Computed values

r2SCAN+rVV10 gives Cs2CeAs2O6 [C2/m] a mh at 4° to [001] of 1.3 m0, an effective mass of holes in the b direction of 2.6 m0 and a valence-band hole effective mass at an angle of 4° to the reciprocal axis a* of 2.8 m0.
r2SCAN+U predicts that MnSO4·H2O [C2/c] has a mh at 3° to [001] of 2.7 m0, an effective mass of holes in the b direction of 3.0 m0 and a valence-band hole effective mass at an angle of 3° to the reciprocal axis a* of 16 m0.
r2SCAN+U predicts that NiTi2O2(PO4)2 [P2_1/c, #14] has a hole effective mass at 10° from the a axis of 4.5 m0, an effective mass of holes in the b direction of 8.5 m0 and a mh* (10° from c*) of 13 m0.
r2SCAN+rVV10 predicts that RbScGeBr6 [P312, #149] has a mh (∥ ab) of 11 m0 and a hole mass parallel to the c-axis of 17 m0.
r2SCAN gives potassium strontium phosphate [Pnma, #62] an effective mass of holes in the b direction of 2.8 m0, a hole mass parallel to the c-axis of 4.2 m0 and an effective mass of holes in the a direction of 7.2 m0.
r2SCAN+rVV10 predicts that ordered CdTe0.75S0.25 [Pmn2_1, #31] has an effective mass of holes in the a direction of 0.46 m0, an effective mass of holes in the b direction of 1.2 m0 and a hole mass parallel to the c-axis of 1.5 m0.
r2SCAN+rVV10 predicts that Cs4HfTe4 [I-42m, #121] has a mh (∥ ab) of 4.1 m0 and a hole mass parallel to the c-axis of 2.2 m0.
r2SCAN gives La2Bi4O9 [C2, #5] an effective mass of holes in the b direction of 0.88 m0 and a hole mass parallel to the c-axis of 6.2 m0.
r2SCAN+rVV10 gives C14H12BrNO [P2_1, #4] a hole effective mass at 2° from the a axis of 3.9 m0, a mh* (2° from c*) of 5.7 m0 and an effective mass of holes in the b direction of 6.3 m0.
r2SCAN+rVV10 predicts that Fr2PdP2 [Cmcm, #63] has a hole mass parallel to the c-axis of 0.58 m0, an effective mass of holes in the a direction of 1.2 m0 and an effective mass of holes in the b direction of 4.0 m0.
r2SCAN+U gives Zn2Fe(PO4)2 [P-1, #2] a valence-band hole effective mass at an angle of 25° to the reciprocal axis a* of 18 m0 and a hole mass mh at 12 degrees from [011] of 34 m0.
r2SCAN+U gives cobalt(II) fluoride [P4_2/mnm, #136] a mh (∥ ab) of 9.2 m0 and a hole mass parallel to the c-axis of 7.7 m0.
r2SCAN+rVV10 gives Na3TmBr6 [C2] a mh* (6° from c*) of 1.2 m0, a hole effective mass at 6° from the a axis of 4.5 m0 and an effective mass of holes in the b direction of 6.3 m0.
r2SCAN gives Zn2SnO4 [Cmmm] an effective mass of holes in the a direction of 0.96 m0, a hole mass parallel to the c-axis of 14 m0 and an effective mass of holes in the b direction of 29 m0.
r2SCAN predicts that LiGdSe2 [I4_1/amd, #141] has a mh (∥ ab) of 0.86 m0 and a hole mass parallel to the c-axis of 0.99 m0.
r2SCAN+rVV10 predicts that RbCa2Br5 [Immm, #71] has an effective mass of holes in the a direction of 3.9 m0, an effective mass of holes in the b direction of 9.1 m0 and a hole mass parallel to the c-axis of 9.4 m0.